DFT results

* an isolated pair of neutral Nb and Ag atoms, lowest electronic state found, relative to the separate atoms: scalar-relativistic ωB97M-V (remark: not checked against measurements) interaction energy (0.3 Å apart) 11305.0 eV, interaction energy (0.35 Å apart) 7768.3 eV, interaction energy (0.4 Å apart) 5382.6 eV, interaction energy (0.45 Å apart) 3806.2 eV, interaction energy (0.5 Å apart) 2783.9 eV, interaction energy (0.6 Å apart) 1594.9 eV
* two-atom system of uncharged Ge and Bi in free space, lowest electronic state found, relative to the separate atoms: scalar-relativistic r²SCAN (remark: not checked against measurements) interaction energy (0.8 Å apart) 594.2 eV, interaction energy (0.9 Å apart) 364.2 eV, interaction energy (1 Å apart) 225.3 eV
* two-atom system of uncharged Cl and V in free space, lowest electronic state found, relative to the separate atoms: scalar-relativistic PBE0 (remark: not checked against measurements) interaction energy (0.5 Å apart) 831.0 eV, interaction energy (0.6 Å apart) 494.0 eV, interaction energy (0.7 Å apart) 304.0 eV, interaction energy (0.8 Å apart) 182.6 eV, interaction energy (0.9 Å apart) 110.6 eV, interaction energy (1 Å apart) 69.51 eV
* an isolated pair of neutral Ga and Se atoms, lowest electronic state found, relative to the separate atoms: scalar-relativistic Hartree-Fock (remark: not checked against measurements) interaction energy (0.6 Å apart) 937.5 eV, interaction energy (0.7 Å apart) 547.1 eV, interaction energy (0.8 Å apart) 306.7 eV, interaction energy (0.9 Å apart) 179.9 eV, interaction energy (1 Å apart) 110.3 eV, interaction energy (1.1 Å apart) 69.78 eV
* two-atom system of uncharged Kr and Tc in free space, lowest electronic state found, relative to the separate atoms: scalar-relativistic LDA (remark: not checked against measurements) interaction energy (0.3 Å apart) 9555.7 eV, interaction energy (0.35 Å apart) 6385.7 eV, interaction energy (0.4 Å apart) 4491.2 eV, interaction energy (0.45 Å apart) 3243.2 eV, interaction energy (0.5 Å apart) 2311.5 eV, interaction energy (0.6 Å apart) 1255.6 eV
* two-atom system of uncharged Fe and Sb in free space, lowest electronic state found, relative to the separate atoms: scalar-relativistic LDA (remark: not checked against measurements) interaction energy (0.3 Å apart) 8329.2 eV, interaction energy (0.35 Å apart) 5619.4 eV, interaction energy (0.4 Å apart) 3924.4 eV, interaction energy (0.45 Å apart) 2833.8 eV, interaction energy (0.5 Å apart) 2051.1 eV, interaction energy (0.6 Å apart) 1089.9 eV
* two-atom system of uncharged Al and Ca in free space, lowest electronic state found, relative to the separate atoms: scalar-relativistic Hartree-Fock (remark: not checked against measurements) interaction energy (1.6 Å apart) 10.74 eV, interaction energy (1.8 Å apart) 6.189 eV, interaction energy (2 Å apart) 3.509 eV, interaction energy (2.2 Å apart) 1.897 eV, interaction energy (2.4 Å apart) 0.924 eV, interaction energy (2.6 Å apart) 0.403 eV
* two-atom system of uncharged H and O in free space, lowest electronic state found, relative to the separate atoms: scalar-relativistic LDA (remark: not checked against measurements) interaction energy (0.6 Å apart) 4.219 eV, interaction energy (0.7 Å apart) -1.509 eV, interaction energy (0.8 Å apart) -4.136 eV
* two-atom system of uncharged Na and Fe in free space, lowest electronic state found, relative to the separate atoms: scalar-relativistic r²SCAN (remark: not checked against measurements) interaction energy (1.6 Å apart) 3.793 eV, interaction energy (1.8 Å apart) 1.447 eV, interaction energy (2 Å apart) 0.263 eV, interaction energy (2.2 Å apart) -0.348 eV, interaction energy (2.4 Å apart) -0.629 eV
* two-atom system of uncharged Cu and Zr in free space, lowest electronic state found, relative to the separate atoms: scalar-relativistic r²SCAN (remark: not checked against measurements) interaction energy (0.25 Å apart) 11717.6 eV, interaction energy (0.3 Å apart) 7531.5 eV, interaction energy (0.35 Å apart) 5041.8 eV, interaction energy (0.4 Å apart) 3515.2 eV, interaction energy (0.45 Å apart) 2502.8 eV, interaction energy (0.5 Å apart) 1828.2 eV
* two-atom system of uncharged Cr and Xe in free space, lowest electronic state found, relative to the separate atoms: scalar-relativistic LDA (remark: not checked against measurements) interaction energy (0.7 Å apart) 645.3 eV, interaction energy (0.8 Å apart) 404.3 eV, interaction energy (0.9 Å apart) 263.4 eV, interaction energy (1 Å apart) 173.0 eV, interaction energy (1.1 Å apart) 113.0 eV, interaction energy (1.2 Å apart) 76.06 eV
* two-atom system of uncharged F and W in free space, lowest electronic state found, relative to the separate atoms: scalar-relativistic r²SCAN (remark: not checked against measurements) interaction energy (0.5 Å apart) 967.1 eV, interaction energy (0.6 Å apart) 523.5 eV, interaction energy (0.7 Å apart) 289.1 eV
* two-atom system of uncharged Lu and Tl in free space, lowest electronic state found, relative to the separate atoms: scalar-relativistic r²SCAN (remark: not checked against measurements; lacks spin-orbit coupling, which matters here) interaction energy (1.2 Å apart) 131.9 eV, interaction energy (1.3 Å apart) 87.31 eV, interaction energy (1.4 Å apart) 58.49 eV, interaction energy (1.5 Å apart) 39.53 eV, interaction energy (1.6 Å apart) 26.65 eV, interaction energy (1.8 Å apart) 11.89 eV
* two-atom system of uncharged Pd and Pb in free space, lowest electronic state found, relative to the separate atoms: scalar-relativistic MP2 (remark: not checked against measurements; lacks spin-orbit coupling, which matters here) interaction energy (1.2 Å apart) 134.0 eV, interaction energy (1.3 Å apart) 86.82 eV, interaction energy (1.4 Å apart) 55.51 eV, interaction energy (1.5 Å apart) 34.73 eV, interaction energy (1.6 Å apart) 20.78 eV, interaction energy (1.8 Å apart) 5.887 eV
* two-atom system of uncharged He and Co in free space, lowest electronic state found, relative to the separate atoms: scalar-relativistic ωB97M-V (remark: not checked against measurements) interaction energy (0.25 Å apart) 759.3 eV, interaction energy (0.3 Å apart) 491.6 eV, interaction energy (0.35 Å apart) 329.5 eV, interaction energy (0.4 Å apart) 228.1 eV, interaction energy (0.45 Å apart) 162.7 eV, interaction energy (0.5 Å apart) 119.2 eV
* two-atom system of uncharged Sn and Pb in free space, lowest electronic state found, relative to the separate atoms: scalar-relativistic r²SCAN (remark: not checked against measurements) interaction energy (0.4 Å apart) 8873.2 eV, interaction energy (0.45 Å apart) 6225.6 eV, interaction energy (0.5 Å apart) 4524.6 eV, interaction energy (0.6 Å apart) 2554.3 eV, interaction energy (0.7 Å apart) 1485.8 eV, interaction energy (0.8 Å apart) 894.9 eV